o-HfO2 (Pca21), point defect Y_Hf, total magnetic moment 1 μB for q = 0 and 0 μB for q = -1 / r²SCAN (remark: the same atoms are lower as another defect; from an extrapolated curve; such values missed their lab check) / energy released on relaxing charge state 0 from the equilibrium geometry of charge state -1 to its own 0.76 eV / Huang–Rhys S of the final charge state 0 after a vertical transition at the geometry of charge state -1 27
individual Ru atom on the (100) surface of Cu / RPBE (remark: the same calculation in r2SCAN+rVV10 missed its lab check on barriers) / activation energy for adatom hopping along the easiest direction 0.771 eV / energy barrier for the exchange mechanism with a surface atom 0.603 eV